Computed values

Formula  Symmetry  Case  Method  Result
CsLiWO4  F-43m, No. 216  -  SevenNet-l3i5 (machine-learned potential)  lowest optical phonon at the zone centre (negative if imaginary) -76.92 cm⁻¹
NbNiSi  F-43m, No. 216  at 6 GPa  revTPSS  density of states within about 0.2 eV of the Fermi level 0.843 states/eV per atom; mean Fermi velocity 3.379 10⁵ m/s